AgCoAsO₄ (I-4); r2SCAN+U shifted to the HSE06 gap; long-wavelength refractive index 1.78; ε_inf 3.17; RI at 589 nm 1.82; long-wavelength birefringence 0.033; birefringence (λ = 589 nm) 0.034; constringence 28
BaCaAu₂In₂ intermetallic (P-3m1); r2SCAN; volume 27.5 Å3/atom
AgZn(SO₄)₂ (C2/m); r2SCAN; electron band mass 3.80 mₑ
MgMn2Au9 (P4/mmm); r2SCAN; calculated band gap with SOC 0.00 eV
Cr(PO₄)F (C2/c); r2SCAN+U; n(Cr 3d) per atom summed over filled states 3.8; DOS-weighted average of E − E_VBM over occupied Cr 3d states -3.47 eV; n(P 3p) per atom summed over filled states 1.0; DOS-weighted average of E − E_VBM over occupied P 3p states -5.58 eV; n(O 2p) per atom summed over filled states 4.9; DOS-weighted average of E − E_VBM over occupied O 2p states -3.34 eV
magnesium plutonium bromide MgPu₂Br₆ (C2/m); r2SCAN+rVV10; effective mass of holes in the b direction 6.2 mₑ
LaFe₆Al₆ intermetallic (Immm); r2SCAN; d ln M/d ln V 1.31; bulk modulus 110 GPa
Au8Sb (I4/mmm); r2SCAN; n(Au 5d) per atom summed over filled states 9.8; centroid of the occupied Au 5d PDOS (E_F = 0) -4.34 eV; n(Sb 5s) per atom summed over filled states 1.9; centroid of the occupied Sb 5s PDOS (E_F = 0) -9.34 eV; n(Sb 5p) per atom summed over filled states 3.5; centroid of the occupied Sb 5p PDOS (E_F = 0) -4.29 eV
Cs₂NaAsO₄ (P2₁/m); r2SCAN; m_e* (26° from [100]) 0.40 mₑ; electron effective mass along [010] 0.43 mₑ; conduction-band effective mass at 9° from [101] 0.44 mₑ
tellurium tetrafluoride (TeF₄) (C2/c); r2SCAN+rVV10; average net Bader charge per Te atom 2.78 e; average net Bader charge per F atom -0.70 e
V2WPt8 (C2/m); r2SCAN; plasma frequency 2.34 eV; Fermi-surface rms average of v_F 2.16 ×10⁵ m/s; interconnect figure of merit ρλ 21.9 ×10⁻¹⁶ Ω m²; lowest free-carrier plasma energy 1.66 eV; highest plasma frequency ω_p in any direction 2.92 eV; ρ_0λ along the best axis 14.3 ×10⁻¹⁶ Ω m²
Mg₂Ag₅In intermetallic (Pbam); r2SCAN; n(Ag 4d) per atom summed over filled states 9.9; centroid of the occupied Ag 4d PDOS (E_F = 0) -5.26 eV; n(In 5s) per atom summed over filled states 1.5; centroid of the occupied In 5s PDOS (E_F = 0) -6.06 eV; n(In 5p) per atom summed over filled states 3.1; centroid of the occupied In 5p PDOS (E_F = 0) -3.17 eV
lanthanum palladium gallium silicide La₂Pd₃GaSi₄ (P-4m2); r2SCAN; colour parameter L* 76; CIELAB red-green coordinate a* -3; yellowness (b*) 2; CIELAB chroma 3
cadmium scandium selenide CdSc₂Se₄ (Fd-3m); r2SCAN+rVV10; rate of change of the band gap with pressure -18.5 meV/GPa; calculated band-gap deformation potential dE_g/d ln V 1.23 eV; calculated rate of change of the minimum vertical gap with the natural logarithm of volume 1.23 eV; bulk modulus 66.9 GPa
ordered K₀.₅Na₀.₅O₃ (P-1); r2SCAN; electron band mass 4.70 mₑ
sodium lithium hafnium fluoride NaLiHfF₆ (P-31c); r2SCAN; Li NQCC (absolute value) 0.057 MHz; highest zero-field quadrupole resonance frequency of the Li nuclei 0.028 MHz; electric field gradient (EFG) V_zz at hafnium nuclei 12.7 ×10²¹ V/m²; EFG asymmetry parameter η at the Hf site 0.00; Hf NQCC (absolute value) 1035 MHz; highest zero-field quadrupole resonance frequency of the Hf nuclei 222 MHz
Ir2AuIn4 (R-3m); r2SCAN; imaginary part of the interband dielectric function at 3 eV 12; imaginary part of the interband dielectric function at 5 eV 5.3
YAg intermetallic (Pnma); r2SCAN; electronic DOS at the Fermi energy 0.77 per eV per atom
Zr4In2BN (P-3m1); r2SCAN; R(450 nm) 50 %; R(550 nm) 50 %; R(633 nm) 55 %; R(650 nm) 54 %
ScW intermetallic (P4/nmm); r2SCAN; colour parameter L* 76; CIELAB red-green coordinate a* 4; yellowness (b*) 0.00; CIELAB chroma 4
YScIr₄ intermetallic (F-43m); r2SCAN; abs. cross section per particle volume (small sphere in water, 400–700 nm) 8.6 μm²/μm³; abs. cross section per particle volume (small sphere in water, 700–1350 nm) 3.1 μm²/μm³
lithium magnesium aluminum hydride LiMgAlH₆ (P4₂nm); r2SCAN; average Bader volume per Li atom 3.4 Å3; average Bader volume per Mg atom 5.8 Å3; average Bader volume per Al atom 4.5 Å3; average Bader volume per H atom 11.0 Å3
copper chromium zirconium sulfide CuCrZrS₄ (P2); r2SCAN; valence-band hole effective mass at an angle of 11° to a 0.65 mₑ; m_h at 11° to the (001) plane normal 2.2 mₑ; effective mass of holes in the b direction 2.4 mₑ
TiCrCo intermetallic (Imma); r2SCAN; colour parameter L* 82; CIELAB red-green coordinate a* 1; yellowness (b*) 1; CIELAB chroma 1
Ni6In2AlSn3 (Pmm2); r2SCAN; plasma frequency 4.56 eV; Fermi-surface rms average of v_F 5.05 ×10⁵ m/s; interconnect figure of merit ρλ 13.5 ×10⁻¹⁶ Ω m²; lowest free-carrier plasma energy 3.19 eV; highest plasma frequency ω_p in any direction 6.45 eV; ρ_0λ along the best axis 7.87 ×10⁻¹⁶ Ω m²
Mg₂CuAu₉ intermetallic (P4/mmm); r2SCAN; average net Bader charge per Mg atom 1.65 e; average net Bader charge per Cu atom 0.40 e; average net Bader charge per Au atom -0.41 e
SrMgPt intermetallic (P-62m); r2SCAN; electric field gradient (EFG) V_zz at strontium nuclei -3.13 ×10²¹ V/m²; EFG asymmetry parameter η at the Sr site 0.31; Sr NQCC (absolute value) 23.1 MHz; highest zero-field quadrupole resonance frequency of the Sr nuclei 3.82 MHz; electric field gradient (EFG) V_zz at magnesium nuclei 0.72 ×10²¹ V/m²; EFG asymmetry parameter η at the Mg site 0.74
Zr2V3Ge4 (Pnma); r2SCAN; average net Bader charge per Zr atom 1.42 e; average net Bader charge per V atom 0.84 e; average net Bader charge per Ge atom -1.34 e
lanthanum gallium germanide LaGa₂Ge (P4/mmm); r2SCAN; reflection dip wavelength λ_dip 690 nm; reflectivity at the dip wavelength 70 %
barium strontium calcium telluride Ba₂Sr₃CaTe₆ (C2/m); r2SCAN+rVV10; E above hull 24 meV/atom; cohesive energy E_c 4.32 eV per atom; volumetric mass density 4.85 g/cm3; heat of formation with spin-orbit effects included -2.014 eV per atom
C₆H₁₀F₆N₂Si (P2/c); r2SCAN+rVV10; valence-band hole effective mass at an angle of 2° to a 3.7 mₑ; m_h at 2° to the (001) plane normal 8.8 mₑ
Y₆WBi₂ intermetallic (P-62m); r2SCAN+rVV10; n(Bi 6p) per atom summed over filled states 3.9; centroid of the occupied Bi 6p PDOS (E_F = 0) -2.92 eV